When Ga2AlB3As6 [Amm2] is calculated with PBE+D3(BJ), the volume per atom is 22.4 Å3/atom.
When ZnAl$_6$SnN$_8$ (zinc aluminum tin nitride) [Pm, No. 6] (-3% axial strain in the [010] direction) is calculated with SevenNet-l3i5 (machine-learned potential), the volume per atom is 11.2 Å3/atom.